Calculated properties

Q: What does r2SCAN with HSE06 band edges give for a F atom occupying an O lattice site in kieserite (MgSO₄·H₂O) (site 4e, (x, y, z) = (0, 0.88, 0.25), μ limit with the lowest defect E_form)?
A: The formation energy (charge +1, Fermi level at VBM) is -1.96 eV and the formation energy (charge -1, Fermi level at VBM) is 5.80 eV.

Q: What does r2SCAN+rVV10 with HSE06 band edges give for a H interstitial defect in CaAgBi (space group P6₃mc, no. 186)?
A: The (0/-) CTL above the VBM is 0.00 eV and the (0/-) CTL below the CBM is 0.12 eV.

Task: estimate the HSE06 result for a random alloy of Te0.938Se0.062O3 (space group R-3c).
Answer: computed Eg^SOC 2.81 eV, computed direct gap Eg^dir 2.85 eV and computed band gap bowing parameter 1.50 eV

Q: What does r2SCAN+rVV10 give for the (101) surface plane of In₃Se₂ (space group Fdd2, no. 43) (terminated by half a layer of In, with Se beneath)?
A: The work function is 4.24 eV.

Task: estimate the HSE06 result for Mg migration by the interstitial mechanism in HfO2 (polar orthorhombic, charge +2) (remark: this method missed its lab check).
Answer: [0 0 1] migration barrier 2.41 eV

Task: estimate the HSE06 result for the (110) surface of cubic La2O3 (space group Ia-3) (ending in LaO2 over O, from the bulk band edges).
Answer: electron affinity 0.19 eV
In the lab, La2O3 (P-3m1) shows an electron affinity of 1.9 eV.

Q: What does HSE06 give for a defect pair of an O vacancy defect and a La atom occupying an Al lattice site in alpha-Al₂O₃ (remark: a lower state of La_Al–v_O(+3) may be missing)?
A: The (3+/2+) CTL above the VBM is 0.20 eV and the (3+/2+) CTL below the CBM is 7.90 eV.

Task: estimate the r2SCAN with HSE06 band edges result for a Nb atom occupying a Ti lattice site in Cu₂TiTe₃ (space group C2/m, no. 12) (in the growth environment that most promotes this defect).
Answer: formation energy with the Fermi level at midgap 0.66 eV

Task: estimate the r2SCAN with HSE06 band edges result for a native O interstitial in inverse spinel Mg₂SnO₄ (space group Imma, no. 74) (in the growth environment that most promotes this defect) (remark: further charges may be stable).
Answer: formation energy (charge +1, Fermi level at VBM) 1.53 eV, formation energy (charge 0, Fermi level at VBM) 3.03 eV, formation energy (charge -1, Fermi level at VBM) 6.84 eV and formation energy (charge -2, Fermi level at VBM) 10.79 eV

Task: estimate the r2SCAN with HSE06 band edges result for interstitial Lu in LuBi3O6 (space group R-3) (remark: further charges may be stable).
Answer: (3+/+) CTL above the VBM 2.13 eV and (3+/+) CTL below the CBM 1.32 eV

Task: estimate the r2SCAN+rVV10 with HSE06 band edges result for I on Te's site in RhGeTe3 (space group R-3) (in the growth that favours it most).
Answer: formation energy with the Fermi level at midgap 1.70 eV

Task: estimate the r2SCAN+rVV10 result for the (331) surface of vacancy-ordered double perovskite Cs2TeBr6 (space group Fm-3m) (ending in 2 Br (out of CsBr3) over CsBr (out of CsBr3) and Te).
Answer: computed surface band gap 2.10 eV